Simulation summary

Ca2MnO4 (Cmce) by r2SCAN+U -> gap slope with pressure 30.4 meV/GPa, theoretical gap slope with log volume -4.75 eV, theoretical least direct gap slope with log volume -4.75 eV, log moment slope with log volume 0.44, hydrostatic bulk modulus 156 GPa
holmium monosilicate (P2$_{1}$/c) by r2SCAN -> electron mass (at 10° from [101]) 0.62 m_e, electron mass (at 8° from [10−1]) 0.72 m_e, electron mass (along b) 0.79 m_e
tr6-calcium digermanide by r2SCAN -> interband ε2 (3 eV) 22, interband ε2 (5 eV) 7.8
Lu2CoGa8 (P4/mmm) by r2SCAN -> formation energy -0.5 eV/atom
RhCs$_{3}$Br$_{6}$ (C2/m) by r2SCAN+rVV10 -> mean electron effective mass 1.40 m_e
Ag$_{3}$Br$_{2}$Cl (P3m1) by r2SCAN+rVV10 -> mean electron effective mass 0.27 m_e
Al$_{6}$ScLa (P$\bar{6}$m2) by r2SCAN -> mean Bader charge (La) 1.01 e, mean Bader charge (Sc) 1.43 e, mean Bader charge (Al) -0.41 e
Ga$_{4}$Pd$_{2}$CoY (R$\bar{3}$m) by r2SCAN -> shear modulus 43.9 GPa, Young's modulus 117 GPa, Poisson ratio 0.33, density 8.10 g/cm³, hydrostatic bulk modulus 110 GPa, universal anisotropy index 2.0
Ba$_{4}$O$_{3}$F$_{2}$ (C2/m) by r2SCAN + spin-orbit coupling -> valence spin splitting 0.00 meV, valence spin splitting coefficient α 0.00 eV Å, conduction spin splitting 0.00 meV, conduction spin splitting coefficient α 0.00 eV Å
Y$_{8}$P$_{3}$Te$_{3}$Se (R$\bar{3}$m) by r2SCAN+rVV10 -> band centre from the Fermi level (filled shells, Te 5p) -4.08 eV, electrons per atom (filled shells, Se 4p) 4.6, band centre from the Fermi level (filled shells, Se 4p) -4.87 eV
Sr2Br3Cl (C2/m) by HSE06 -> theoretical least direct gap 5.76 eV, theoretical band gap with spin-orbit coupling 5.68 eV
TaUSrO$_{6}$ (P$\bar{3}$1c) by r2SCAN+U -> electron density of states mass 16 m_e, effective density of conduction states at 300 K 1.5e+21 per cm³, distance to the next conduction band of its spin 0.00 eV, distance to the conduction bottom of the other spin 0.29 eV, hole density of states mass 30 m_e, effective density of valence states at 300 K 4.2e+21 per cm³
Ga$_{3}$AuSc$_{4}$ (P4/mmm) by r2SCAN -> permittivity at 633 nm (ε1) -2.4, permittivity at 633 nm (ε2) 22
Ca5MgGa6 (Immm) by r2SCAN -> field gradient Vzz (Mg) -0.97 ×10²¹ V/m², field gradient's asymmetry (Mg) 0.70, quadrupole coupling size (Mg) 4.67 MHz, highest NQR line (Mg) 1.30 MHz
AuPt$_{2}$Mo (P4/mmm) by r2SCAN -> width of hyperbolic range 0.00 eV, mean interband ε2 from 800 to 2500 nm 49
ZnNiTiP$_{3}$O$_{12}$ (R3c) by r2SCAN+U -> formation energy -2.3 eV/atom